Simulation summary

BaSrAl2Ga2O8 (P-3) by evGW@r²SCAN => calculated band gap 6.75 eV
Sn5SSe3Te (R3m) by HSE06 => calculated band gap 0.34 eV
AuCuZnAl (F-43m) by mBEEF => calculated band gap 0.00 eV
galena (lead(II) sulfide) (Fm-3m) by HSE06 => calculated band gap 0.71 eV; vs experiment: band gap 0.4 eV (bulk)
In3Ge2Bi2 (C2/m) by HSE12s => calculated band gap 0.00 eV
ZrTaSi (I4/mmm), +1.5% shear strain between [001] and [100] by HSE12 => calculated band gap 0.00 eV
Cu3VS2Te2 (Cmm2) by HSE06 => calculated band gap 1.28 eV
FePb2 (P42/mnm) by HSE06 (remark: not the ground state) => calculated band gap 0.00 eV
MgPbSn2Te4 (P2/m) by HSE06 => calculated band gap 0.21 eV
Ba2TiTaO6 (P4/mmm) by vdW-DF-cx => calculated band gap 0.00 eV
LaYBi2 (R-3m), +0.5% (10-10) biaxial strain by mBEEF => calculated band gap 0.00 eV
AgZnBi (C2/m) by PBEsol => calculated band gap 0.00 eV
In3Ga2As5 (R3m) by AM05 => calculated band gap 0.00 eV
tau-MnAl (P4/mmm), -2.4% biaxial strain in the (110) plane, other dimensions held by HSE06 => calculated band gap 0.00 eV
Ir2PdGa (P4/mmm), at the lattice parameters of Ir2NiGa by HSE06 => calculated band gap 0.00 eV
3C-SiC (F-43m) by PBEsol+D3 => calculated band gap 1.23 eV; vs experiment: band gap 2.36 eV (3C, 298 K)